Simulation summary

- GdCuOS (space group P4/nmm): r²SCAN mh (∥ ab) 0.90 m_0, hole effective mass along [001] 4.0 m_0
- SrCa2LaPd (space group P4/mmm): r²SCAN R at λ = 450 nm 48 %, R at λ = 550 nm 60 %, R at λ = 633 nm 61 %, R at λ = 650 nm 61 %
- RbK2YF6 (space group P2_1/c): r²SCAN valence-band separation Ev1 − Ev2 0.00 eV
- adamantane (C10H16) (space group P-42_1c): r²SCAN+rVV10 stiffness matrix element C11 20.7 GPa, stiffness matrix element C12 5.2 GPa, stiffness matrix element C13 9.4 GPa, stiffness matrix element C33 16.5 GPa, stiffness matrix element C44 9.8 GPa, stiffness matrix element C66 8.0 GPa
- CaIrPdSn2 (space group P4/nmm): r²SCAN shortest Ir–Sn bond length 2.56 Å, shortest Pd–Sn bond length 2.65 Å, shortest Ca–Pd bond length 3.46 Å
- MgZn2-type DyOs2: r²SCAN average Bader volume per Dy atom 14.7 Å³, average Bader volume per Os atom 19.3 Å³
- BaC2O4 (space group P-1): r²SCAN K/G 2.59, longitudinal wave velocity 3.90 km/s, shear sound velocity 1.97 km/s, Debye velocity 2.20 km/s, characteristic Debye temperature Θ 270 K, minimum lattice thermal conductivity 0.74 W/(m K)
- MgFeIr6 (space group P4/mmm): r²SCAN modulus of the Fe atomic spin moment with SO coupling 3.19 μB
- TlCeCoF6 (space group P-31c): r²SCAN+U shifted to the HSE06 gap refractive index extrapolated to infinite wavelength 1.53, electronic dielectric constant 2.33, refractive index at 589 nm 1.54, double refraction at long wavelengths 0.026, Δn at 589 nm 0.027, Abbe number Vd 59
- C7H9BrClNO4 (space group P-1): r²SCAN+rVV10 effective mass of electrons at an angle of 23° to the normal of the (100) plane 2.9 m_0, effective electron mass at 10° to the [1−10] direction 3.9 m_0
- MgAl2Te2Se2 (space group P1): r²SCAN+rVV10 calculated smallest same-k valence-to-conduction gap with SOC 2.64 eV
- Rh2PdZn9 (space group P4/mmm): r²SCAN Rh 4d orbital occupancy per atom 8.9, occupied Rh 4d band center relative to the Fermi level -2.55 eV, Pd 4d orbital occupancy per atom 9.6, occupied Pd 4d band center relative to the Fermi level -3.53 eV, Zn 3d orbital occupancy per atom 10, occupied Zn 3d band center relative to the Fermi level -7.75 eV
- SrCeBr6 (space group C2/c): r²SCAN+rVV10 shifted to the HSE06 gap refractive index extrapolated to infinite wavelength 1.89, electronic dielectric constant 3.56, refractive index at 589 nm 2.01, double refraction at long wavelengths 0.027, Δn at 589 nm 0.035, optical absorption edge at 1 μm⁻¹ (direct transitions only) 2.76 eV
- La3Sc7Pt4 (space group C2/m): r²SCAN cell volume per atom 24 A^3/atom
- C38H30CuN4O4 (space group P-1): r²SCAN+rVV10 shifted to the HSE06 gap refractive index extrapolated to infinite wavelength 1.91, electronic dielectric constant 3.66, refractive index at 589 nm 2.01, double refraction at long wavelengths 0.464, Δn at 589 nm 0.571, Abbe number Vd 11
- HfPdSi (space group P-62m): r²SCAN N_5d(EF) of Hf in states/(eV·Hf atom) 0.57, N_4d(EF) of Pd in states/(eV·Pd atom) 0.24, N_3p(EF) of Si in states/(eV·Si atom) 0.22
- C28H22Cl2CuN6O2S2 (space group P-1): r²SCAN+rVV10 300 K effective density of valence-band states NV 2.1e+20 cm^-3, VB1–VB2 splitting in the spin channel of the VBM 0.47 eV, energy distance to the opposite-spin VBM 0.53 eV
- BaAgW2O8 (space group P-1): r²SCAN calculated Eg^dir 0.69 eV, calculated band gap with SOC 0.41 eV
- C22H28F2O9 (space group C2): r²SCAN+rVV10 bulk modulus 14 GPa
- FeSi2 (space group C2/m): r²SCAN unscreened plasma frequency 1.79 eV, rms Fermi velocity ⟨v_F²⟩^(1/2) 2.14 ×10⁵ m/s, product of electrical resistivity ρ and carrier mean free path λ 37.6 ×10⁻¹⁶ Ω m², smallest intraband plasma frequency 1.24 eV, maximum plasma frequency 2.37 eV, ρλ product along the best axis 24.4 ×10⁻¹⁶ Ω m²
- Li4BiCuO6 (space group C2): r²SCAN average Bader volume per Li atom 3.0 Å³, average Bader volume per Bi atom 12.1 Å³, average Bader volume per Cu atom 7.6 Å³, average Bader volume per O atom 13.9 Å³
- Ba2AgSn (space group Fm-3m): r²SCAN Ba 5p orbital occupancy per atom 6.0, occupied Ba 5p band center relative to the Fermi level -13.68 eV, Ag 4d orbital occupancy per atom 9.9, occupied Ag 4d band center relative to the Fermi level -4.19 eV, Sn 5s orbital occupancy per atom 1.7, occupied Sn 5s band center relative to the Fermi level -6.29 eV
- Zr4Zn2In5 (space group P2/m): r²SCAN Im ε_inter at ħω = 3 eV 17, Im ε_inter at ħω = 5 eV 12
- C12H18N2Zn (space group P-1): r²SCAN+rVV10 hole effective mass mh* at 4° from the b* axis 3.2 m_0, hole eff. mass (2° from [101]) 4.9 m_0, hole eff. mass (6° from [10−1]) 22 m_0